First-principles data

r2SCAN+rVV10 run on MeCHO adsorbed on hydroxylated α-Al2O3(0001), with 15.3 bridging OH per nm², molecular adsorption, coverage 0.73 nm⁻² (remark: not checked against measurements) finished: binding energy to the surface (negative if bound) = -0.56 eV
RPBE//rev-vdW-DF2 run on an adlayer of AlCl on Co(0001), 0.85 nm² cell (remark: not checked against measurements; lies above a mixture of thinner and denser layers in rev-vdW-DF2) finished: mean energy of adsorption per adsorbed species at 3.5 nm⁻² (more negative = stronger binding, zero = unbound) = -2.13 eV, mean energy of adsorption per adsorbed species at 4.7 nm⁻² (more negative = stronger binding, zero = unbound) = -2.17 eV
GGA-PBEsol run on Si:HfO2 in the antipolar Pbca phase, 6.25 cation% Si, epitaxially strained to the (111) plane of the polar phase at -1% biaxial strain, in its own lowest-energy orientation, single Hf30Si2O64 SQS (remark: not checked against measurements) finished: relative energy with respect to the ferroelectric Pca2_1 film = 9.3 meV per formula unit
HSE06 on r2SCAN geometries run on a-In–Ga–Zn–O with cation ratio In:Ga:Zn = 2:1:2, O atom (bonded to 2 In and 2 Zn; 2.97 Å from the defect) at an O vacancy (charge 0; the missing O was bonded to 1 In, 1 Ga and 1 Zn; nearest metals Ga at 1.5 Å, Zn at 1.6 Å, In at 2.2 Å, Zn at 3.3 Å and Zn at 3.4 Å) (remark: such values missed their lab check; a learned potential made the glass) finished: ¹⁷O quadrupolar coupling constant C_Q = 2.99 MHz
transition-state theory on r2SCAN+rVV10 run on amorphous HfO2 with 6.7 OH per nm², dimethylbis(methylcyclopentadienyl)hafnium adsorbed on a full inhibitor layer of aniline (bound by aniline + OH* → C6H6N* + H2O; 4.2 per nm²), less one molecule per cell,, 1.19 nm² cell (remark: not checked against measurements; one patch of a glass that a learned potential made; with estimated vibrations) finished: activation energy of non-dissociative desorption at 250 °C (Arrhenius) = 0.72 eV, log10 of the pre-exponential factor for molecular desorption in s⁻¹ at 250 °C = 18.4, base-10 logarithm of the rate constant for desorption of the intact molecule in s⁻¹ at 150 °C = 9.7, base-10 logarithm of the rate constant for desorption of the intact molecule in s⁻¹ at 250 °C = 11.4, base-10 logarithm of the rate constant for desorption of the intact molecule in s⁻¹ at 350 °C = 12.5
transition-state theory with Eckart tunneling on r2SCAN-D4//ωB97X-D3(BJ) run on the gas-phase silylation Ir(acac)(cod) + SiH4 → Ir(SiH3)(cod) + Hacac, Hacac: acetylacetone (enol), acac: acetylacetonate, cod: 1,5-cyclooctadiene (remark: not checked against measurements; in ωB97M-V at 300 °C it's limited by the products' separation, so only an upper bound) finished: log10 k_HPL at 100 °C (k in cm³/molecule/s) = -28.8, log10 k_HPL at 200 °C (k in cm³/molecule/s) = -23.9, log10 k_HPL at 300 °C (k in cm³/molecule/s) = -20.7, log10 k_HPL at 400 °C (k in cm³/molecule/s) = -18.5
transition-state theory on ωB97M-V//r2SCAN+rVV10 run on amorphous SiO2 surface bearing 4.1 OH groups per nm², reaction Ru(tmm)(CO)3 → Ru(tmm)(CO)2* + CO (Ru(tmm)(CO)3 = tricarbonyl(trimethylenemethane)ruthenium) at a full inhibitor layer of butanoic acid (bound by nPrCOOH + OH* → C4H7O2* + H2O; 3.4 per nm²), less one molecule per cell,, 1.45 nm² supercell, gas pressure 10 Pa (remark: not checked against measurements; an unconfirmed saddle; one patch of a glass that a learned potential made; the slab has a lower form; with estimated vibrations) finished: log10[k(250 °C)/s⁻¹] for the adsorbed precursor state reacting = -2.3
r2SCAN+rVV10 run on MgCp2 adsorbed on bare θ-TaN(0001), ending in Ta, coverage 1.12 per nm², intact (remark: this method missed its lab check; partly dissociated, with a bond stretched by over 18%; the surface is metastable, as it has a lower form; at best metastable, as a reacted form is lower in r2SCAN+rVV10) finished: binding energy to the surface (negative if bound) = -3.71 eV
r2SCAN-D4//ωB97X-D3(BJ) run on gas-phase dissociative electron attachment e⁻ + InMe2(dmae) → InMe(dmae) + CH3⁻, dmae: 2-dimethylaminoethoxo (remark: not checked against measurements) finished: thermodynamic threshold energy at 0 K = 2.59 eV
ωB97M-V/SMD//B3LYP-D4 run on the aqueous cleavage of the Si-O bond of Si(C(CH3)3)(OH)2-OSiH3 (a cluster model of a low-k film or a silane's monolayer) by OH⁻, 3 further explicit waters, etchant at 1 mol/L, associative path (remark: this method missed its lab check) finished: relative electronic energy of the pre-reactive complex (separated reactants set to zero) = -87.6 kJ mol⁻¹, TS1 electronic energy relative to the free reactants (Si-O bond forms) = -20.4 kJ mol⁻¹, electronic energy of the adduct intermediate relative to the separated reactants = -50.7 kJ mol⁻¹, electronic energy of the second transition state (Si–O bond breaking) with respect to the isolated reactants = -36.6 kJ mol⁻¹, ΔE_elec of the product complex vs. separated reactants = -84.3 kJ mol⁻¹
rev-vdW-DF2 run on Se adatom on a freestanding 1T-phase PtSe2 monolayer (remark: depends on the cell's size; not checked against measurements) finished: ΔE_f (q = 0, solid Se reference) = 0.64 eV, formation energy in charge state 0 with the chemical potentials at the Pt-rich limit = 1.08 eV, formation energy in charge state 0 with the chemical potentials at the Se-rich limit = 0.64 eV
LAK on r2SCAN geometries run on In2O3 (Ia-3) with Al on 6.25% of the In sites (1.9×10²¹ cm⁻³), periodic array of neutral dopants, site beside 6 O, at the undoped r2SCAN lattice, site symmetry -3, no spin-orbit coupling (remark: not checked against measurements; another form is close in energy, and other methods may prefer it) finished: shift caused by doping in the lowest of the levels split from the top of the valence band = -0.254 eV, weight of the lowest split VBM level in the spectral function = 7 %, energy of the second-lowest VBM-derived level in the doped crystal relative to the undoped VBM = -0.046 eV, spectral weight w of the second-lowest-lying state split from the VB edge = 10 %, shift on doping of the third-lowest level into which the valence band edge splits = 0.084 eV, spectral weight of the third-lowest level into which the valence band edge splits = 71 %
rev-vdW-DF2//PBE0-D3(BJ) run on gas-phase reaction AlH(CH3)Cl → AlHCl + CH3 (remark: not checked against measurements) finished: ΔH_r(T = 298 K) = 328.3 kJ mol⁻¹
ωB97M-V//ωB97X-D3(BJ) run on the gas-phase reaction C6H5NH2 + SiCl(OSiH3)3 → HCl + Si(OSiH3)3(NHC6H5), second reactant: a molecular model of a chloride; surface modeled: silica (remark: not checked against measurements) finished: enthalpy change at 298 K from the separated reactants to the singlet activated complex of step 1 of 2 = 33.4 kJ mol⁻¹
ωB97M-V//ωB97X-D3(BJ) run on gas-phase ligand exchange between TaI5 and Al(C2H5)3 to form Ta(C2H5)I4 and Al(C2H5)2I (remark: not checked against measurements) finished: ΔH_r(T = 298 K) = -58.1 kJ mol⁻¹, reaction Gibbs energy Δ_rG at 100 °C and 1 bar = -62.5 kJ mol⁻¹, reaction Gibbs energy Δ_rG at 200 °C and 1 bar = -64.2 kJ mol⁻¹, reaction Gibbs energy Δ_rG at 300 °C and 1 bar = -65.9 kJ mol⁻¹, reaction Gibbs energy Δ_rG at 400 °C and 1 bar = -67.7 kJ mol⁻¹
r2SCAN+rVV10 run on Cl-terminated Si(001)-(2×1) with a subsurface C neighbour (one atom, just below the reaction site), reaction H2(g) + Cl* → H* + HCl(g) (exchange with a surface group; the two bonds swap partners) at a surface Si atom, 2.36 nm² slab cell finished: d(H–Si) at the TS (bond formed) = 1.68 Å, d(H–Cl) at the TS (bond formed) = 1.70 Å, TS bond length of the H–H bond that is cleaved = 0.90 Å, R(Si-Cl) in the transition-state geometry, bond broken = 2.67 Å, lower-bound estimate of the transition structure's imaginary frequency = 594 cm-1